First-principles data

compound & symmetry & system & functional & remark & result \\
\hline
the reaction Al(CH3CH(CH2)CH3)3Cl* → Al(CH3CH(CH2)CH3)2Cl* + CH3CH(CH2)CH3* on Al/Cu-terminated θ-CuAl2(101) & - & - & harmonic transition-state theory on r²SCAN+rVV10//rev-vdW-DF2 & the same calculation in rev-vdW-DF2 missed its lab check on barriers & log10 k_fwd (s⁻¹) at 200 °C 10.2; log10 k_fwd (s⁻¹) at 300 °C 10.5; log10 k_fwd (s⁻¹) at 400 °C 10.8; log10 of the reverse rate constant in s⁻¹ at 300 °C, per site at unit coverages 0.9 \\
a shorted capacitor of wurtzite AlN (0001) between Ru(0001) electrodes & - & 16 cation planes thick, hcp Ru strained to fit the film, abrupt single-domain model, planes counted from the interface that the polarization points away from & r²SCAN+rVV10 & not checked against measurements & N(E_F) in cation plane 1 0.0065 per eV per cation; N(E_F) in cation plane 2 0.00058 per eV per cation; N(E_F) in cation plane 3 6.2e-05 per eV per cation; N(E_F) in cation plane 4 6.3e-06 per eV per cation; N(E_F) in cation plane 5 6.7e-07 per eV per cation; N(E_F) in cation plane 6 7.9e-08 per eV per cation \\
amorphous Zn2SiO4 & - & reaction Zn-O + CH3OH → Zn-OCH3 + H-O of one molecule with one Zn-O bond, at one 2.11 Å bond picked as typical, with the attacked Zn bonded to 4 O, and the leaving O to 1 Si and 3 Zn at angles of 83°, 85° and 125° to the bond & PBE0-D3(BJ) on r²SCAN+rVV10 geometries & a learned potential made the glass; a higher saddle may lie on the way & calculated HOMO–LUMO gap of the transition-state cell at Γ 5.02 eV \\
Al1 C1 Ti2 & #194 & cadmium diffusion by exchange with a vacancy, replacing aluminum, with an aluminum-site vacancy as its partner & RPBE on r²SCAN geometries & the same calculation in r2SCAN missed its lab check & activation energy of diffusion at a fixed vacancy concentration 0.68 eV \\
non-crystalline Ga2O3 & - & reaction Ga-O + HF → Ga-F + H-O of one molecule with one Ga-O bond, at a typical 1.84 Å bond making Ga–O–Ga angles of 99° and 129°, target Ga bonded to 5 O, leaving O to 3 Ga & rev-vdW-DF2 on r²SCAN+rVV10 geometries & barely checked against measurements; a learned potential made the glass; other bonds change too; probably about 0.2 eV too low, to judge by coupled cluster on molecules; the search is unsure in glasses with a metal; the attacked bond doesn't fully break & reaction barrier measured from the free molecule and the empty glass 0.83 eV; E_TS − E(lowest state of the molecule beside the bond) 1.41 eV \\
Co1 Si2 & #225 & cleavage along a (111) plane doped with Sn at Si sites, fluorite prototype, 2.05 Sn/nm² or 1 per 4 primitive cells in the plane, uncharged cell, cleavage between planes with d = 1.53 Å, Si outermost on both fracture surfaces & RPBE on rescaled r²SCAN geometries & not checked against measurements & change in relaxed cleavage energy per tin atom (energy of segregation from the crystal to the cleaved surface, negative means embrittlement) -1.76 eV; relative shift of the relaxed separation work from the pure-crystal value -21.4 %; relaxed cleavage energy (sum over both faces) 2.06 J/m2 \\
Te-doped β-Ga2O3 (C2/m, 4.17% of Ga sites substituted, 1.6×10²¹ cm⁻³) & - & neutral impurity under periodic boundary conditions, site surrounded by 6 O, site-symmetry group m (C_s), cell held at the undoped r2SCAN lattice, without spin-orbit coupling & HSE06 on r²SCAN geometries & not checked against measurements; another form is close in energy, and other methods may prefer it; the conduction band edge is ill-defined & doping-induced energy shift of the lowest sublevel of the split minority-spin conduction band minimum -2.855 eV; spectral weight of the lowest level of the split conduction band edge (minority spin) 19 %; minority-spin CB edge shift (doped − undoped), second-lowest split level 0.361 eV; share of the conduction-band-edge spectral weight in its second-lowest split component (minority spin) 78 % \\
H3O⁺-assisted Ga–As bond oxidation by H2O2 in aqueous solution for the Ga(OH)2(H2O)-AsH2 cluster model of GaAs & - & nonconcerted oxidation, 3 additional explicit H₂O, 1 M preformed etchant complex & ωB97M-V/SMD//B3LYP-D4 & this method missed its lab check; the change with temperature is unreliable; probably too high, as this functional overestimates saddles with a long O-O bond; the metal has fewer neighbors than in many solids, so may react far more easily than its film; the metal may hold too few waters; ωB97M-V's barriers on metals are below measured ones & maximum Gibbs energy rise from the reactants or any minimum to a later transition state at 80 °C 106.0 kJ/mol; log10(k_Eyring/s⁻¹) per bond at 80 °C with 1 mol/L pre-associated etchant -2.8 \\
the reaction AlH2(EtCp)* → AlH(EtCp)* + H* on Al/Ru-terminated RuAl(110) & - & - & harmonic transition-state theory on optB88-vdW//rev-vdW-DF2 & the same calculation in rev-vdW-DF2 missed its lab check on barriers; an adsorbate's ring lies on the surface, and has nearly left its metal & log10 k_fwd (s⁻¹) at 200 °C 12.2; log10 k_fwd (s⁻¹) at 300 °C 12.4; log10 k_fwd (s⁻¹) at 400 °C 12.5 \\
the reaction (CH3)3CNH2* → (CH3)3CNH* + H* on Mo(110) precovered with 2.7 CH2CHCH2 per nm² & - & 1.12 nm² cell & RPBE//rev-vdW-DF2 & the barrier may be too high, as the path starts above the reactants' lowest state & change in apparent activation energy relative to the clean surface, both measured from the gas phase 0.75 eV \\
the gas-phase dissociative ionization e⁻ + Y(NCO)3 → Y(NCO)2 + NCO⁺ + 2 e⁻ & - & - & PBE0-D3(BJ)//ωB97X-D3(BJ) & not checked against measurements & thermodynamic threshold energy at 0 K 16.93 eV \\
gas-phase ligand exchange NiCp(NO) + Al(CH3)3 → Ni(CH3)(NO) + Al(CH3)2Cp & - & - & ωB97M-V//ωB97X-D3(BJ) & spin-contaminated & ratio of the Eckart tunneling-corrected to the uncorrected rate constant for the highest TS at 100 °C 1; ratio of the Eckart tunneling-corrected to the uncorrected rate constant for the highest TS at 200 °C 1; ratio of the Eckart tunneling-corrected to the uncorrected rate constant for the highest TS at 300 °C 1; ratio of the Eckart tunneling-corrected to the uncorrected rate constant for the highest TS at 400 °C 1 \\
In-Ga-O in the amorphous phase (In:Ga at. ratio 3:1) & - & Ga atom (bonded to 5 O at 1.82 to 2.22 Å), sample 7, generated by quenching, no defect introduced & LAK on r²SCAN geometries & such values missed their lab check; a learned potential made the glass & ⁷¹Ga quadrupole coupling C_Q (eQV_zz/h) 16.3 MHz \\
cleavage of the Si–Br bond by water, assisted by H3PO4, in the Si(SiH3)3–Br cluster model of halogen-etched silicon in aqueous solution & - & microsolvated by 3 extra waters, 1 mol/L etchant, associative route & LC-ωPBE-D3(BJ)/SMD//B3LYP-D4 & this method missed its lab check; another of the molecules may react from a side branch more easily; rough, as its top isn't a saddle & maximum Gibbs energy rise from the reactants or any minimum to a later transition state at 25 °C 34.5 kJ/mol; log10 of the per-bond transition state theory rate in s⁻¹ at 25 °C in 1 M etchant 6.8 \\
CH3CH2I* → CH3CHI* + H* on Ru(0001) at a DMBD precoverage of 1.3 nm⁻² & - & 1.59 nm² cell, dmbd: 2,3-dimethylbutadiene & rev-vdW-DF2 & this method missed its lab check on clean surfaces' barriers; only an estimate, as no saddle converged; further bonds break past the saddle; the top lies below the separated reactants or products & activation energy (E_a) relative to the adsorbed reactant state 0.65 eV; reverse activation barrier from the separately adsorbed products -0.79 eV \\
C on O's site near the interface of amorphous SiO2 on amorphous InGaZnO4 & - & 4.0 Å into the amorphous InGaZnO4 from interface 1 & r2SCAN meta-GGA & one site in one model; shallow levels aren't counted; includes a wider rearrangement of the stack & equilibrium charge state for E_F = E_VBM of a-InGaZnO4 6 e; charge state of lowest formation energy at the conduction band minimum of amorphous InGaZnO4 4 e \\
hexagonal La2O3 & P-3m1 & Cu on La's site, net spin 2 μB at charge +2 and 1 μB at charge +1 & DD-r²SCAN & it has rearranged away from the named sites; the same atoms are lower as another defect; the host itself traps this carrier about as well & E(2+/+) - E_VBM 1.06 eV; E_CBM - E(2+/+) 4.97 eV \\
gaseous (CF3CO)2O & - & name: trifluoroacetic anhydride & G0W0@ωB97X-D3(BJ)//ωB97X-D3(BJ) & not checked against measurements & ionisation energy of occupied level 15, counted from the highest, degenerate levels grouped 20.8 eV; ionisation energy of occupied level 16, counted from the highest, degenerate levels grouped 21.3 eV; ionisation energy of occupied level 17, counted from the highest, degenerate levels grouped 21.4 eV; ionisation energy of occupied level 18, counted from the highest, degenerate levels grouped 22.3 eV; ionisation energy of occupied level 19, counted from the highest, degenerate levels grouped 23.8 eV; ionisation energy of occupied level 20, counted from the highest, degenerate levels grouped 25.3 eV \\
(0001) face of bare rhenium & - & ordered monolayer of the amine C8H19N (R-NH2 → RNH2*, R = octyl), Γ = 4.36 molecules nm⁻², 2/cell & rev-vdW-DF2 & this kind of calculation missed its lab check; such tilts were far too large & average chain tilt angle with respect to the surface normal 40 degrees \\
formation of Ta(N(CH3)2)(CH3)3Cl and SiH3Cl from Ta(CH3)3Cl2 and SiH3N(CH3)2 by gas-phase ligand exchange & - & - & PW6B95-D3(BJ)//ωB97X-D3(BJ) & not checked against measurements & enthalpy barrier at 298 K with respect to the free reactants on the singlet potential energy surface 61.8 kJ/mol \\
1L PbSnSSe (SnS-type, top Sn/Se, bottom Pb/S) & - & fixed-lattice uniform reversal, at the transition state & r²SCAN+rVV10 & not checked against measurements & Pb–Se bond length at 5-coordinated Pb 2.75 Å; d_min(Pb–S) for Pb with CN = 5 2.93 Å; largest Pb–S interatomic distance for Pb with 5 neighbours 3.11 Å; Sn–S bond length at 5-coordinated Sn 2.57 Å; d_min(Sn–Se) for Sn with CN = 5 2.92 Å; largest Sn–Se interatomic distance for Sn with 5 neighbours 3.10 Å \\
clean GaAs(110) & - & reaction PH3(g) → PH2* + H* (dissociative adsorption; PH2 goes to the Ga atom and H to the Sb atom) at two bonded surface atoms (bare Ga and bare Sb), 1.35 nm² cell & transition-state theory on HSE06-D3(BJ)//r²SCAN+rVV10 & r2SCAN+rVV10 missed its lab check on barriers & log₁₀ of the rate of crossing the barrier from the gas, per free site, in s⁻¹, at p = 1 Torr and T = 400 °C -1.7; log₁₀ of the rate of crossing the barrier from the gas, per free site, in s⁻¹, at p = 1 Torr and T = 550 °C -0.8; log₁₀ of the rate of crossing the barrier from the gas, per free site, in s⁻¹, at p = 1 Torr and T = 700 °C -0.2; log10 k_ads→TS (k in s⁻¹) at 400 °C 1.9; log10 k_ads→TS (k in s⁻¹) at 550 °C 3.9; log10 k_ads→TS (k in s⁻¹) at 700 °C 5.3 \\
a-SiO_x with x = 1.5 (simulation cell: Si44O66) & - & one NH3 molecule, lowest-energy site in one cell, centered 2.2 Å from the nearest atom of the pristine glass, shortest contact N–Si 1.96 Å & r²SCAN+rVV10 & not checked against measurements; the glass is a bond-switching model & solution energy (relative to the free gas, negative if bound) -0.76 eV; zero-point vibrational energy (ZPVE) correction to the solution energy 0.18 eV \\
Ti substituting for Al at the Σ11 (113)[1-10] symmetric tilt grain boundary in L12 Al3Sc & - & 1.81 solute atoms per nm² & DFT-LDA & the functionals differ on the solute's moment & Ti solute magnetic moment 0.00 μB \\
In-Zn-O in the amorphous phase (In:Zn at. ratio 2:1) & - & O atom (bonded to 3 In and 1 Zn at 1.98 to 2.33 Å), sample 5, generated by quenching, no defect introduced & r²SCAN with semicore states & such values missed their lab check; a learned potential made the glass; the sign means little, as η is near 1 & electric quadrupole coupling constant C_Q of the O-17 nucleus -3.01 MHz \\
bilayer of WSiGeN4 (N-Si-N-W-N-Ge-N from the bottom) on MoSi2N4 sliding from AbBcBbA BcCaCcB to AbBcBbA CaAbAaC stacking & - & anion positions in capital letters, lowest plane first, strained to remove the lattice mismatch & optB86b-vdW & not checked against measurements & unit-cell parameter 2.929 Å; change in the vacuum-to-vacuum electric potential difference, top minus bottom -304.7 mV; half the magnitude of the change in 2D out-of-plane polarization on switching 1.349 pC/m; peak interlayer shear stress (out of AbBcBbA CaAbAaC stacking) 497 MPa \\
2H-WS2 & P63/mmc & Cl on S's site next to Ta on W's site, 2H polytype, at the measured lattice, charge 0, atom: S with 2 W at 2.41 Å and 1 Ta at 2.43 Å, 2.4 Å from the defect & HSE06 ΔSCF on r²SCAN geometries & such values missed their lab check, which had only other elements & S 2p XPS chemical shift relative to the defect-free host -0.26 eV \\
monoclinic HfO2 & - & complex of substitutional yttrium on the hafnium site and substitutional titanium on the hafnium site, 0 charge state, S = 1/2, symmetry close to C1 & DD-PBE0 on HSE06 geometries & a lower, rearranged state exists & net spin magnetization summed over all Hf sites -0.03 electrons; net spin magnetization summed over all O sites 1.04 electrons; net spin magnetization summed over all Ti sites -0.02 electrons; net spin magnetization summed over all Y sites 0.01 electrons \\
CH3OH* → CH2OH* + H* on Ir(111) at an hfac precoverage of 1.9 nm⁻² & - & 1.61 nm² cell, hfac: hexafluoroacetylacetonate & harmonic transition-state theory on RPBE//rev-vdW-DF2 & any barrier to entering the layer is left out & log₁₀ of the reaction probability per gas-surface collision at 300 °C, without blocking by the layer -15.0 \\
Al1 N2 Ti1 & #141 & boron trapped by the aluminum vacancy, CN = 3 (N) around B, one Ti moved to an Al site, incl. vacancy formation, B ref. α-rhombohedral B, removed Al ref. pure element & r²SCAN+rVV10 on rescaled r²SCAN geometries & not checked against measurements & solution energy without ZPE correction 2.74 eV \\
HfO2 + 9.38 at.% Y + 9.38 at.% V (cation basis), orthorhombic Pbca, antipolar & - & fully relaxed, single Hf26Y3V3O64 SQS & r²SCAN+rVV10 & not checked against measurements & energy above the polar orthorhombic phase (Pca2_1) 9.9 meV per formula unit \\
reaction of the F⁻ anion with WO2(OH)–OWO2OH (model compound for WO3) that cleaves the W–O linkage in water & - & 3 additional explicit H₂O, etchant at 1 mol L⁻¹, path starting with binding of the new group at the metal center & ωB97M-V/C-PCM//B3LYP-D4 & this method missed its lab check; includes the metal's uptake of water; the metal may hold too few waters; forms with a further bridge, which can be much lower, were left out & G(reactant complex) − G(separated reactants) at 25 °C -89.0 kJ/mol; ΔG of TS1 for W-F bond formation at 25 °C with respect to the separate reactants -87.2 kJ/mol; free energy at 25 °C of the intermediate with the bond unbroken and a new non-aqua ligand on the metal centre, relative to the isolated reactants -119.3 kJ/mol; product-complex free energy at 25 °C, referenced to the free reactants -94.9 kJ/mol \\